Simulation summary

| Formula | Symmetry | Method | Remark | Energy of mixing from BiBr3 and BiI3 in the R-3 structure [meV/atom] |
|---|---|---|---|---|
| BiI2Br | P1, no. 1 | DFT-r2SCAN | doubtful: it includes the strain energy of another functional's geometry | 4.099 |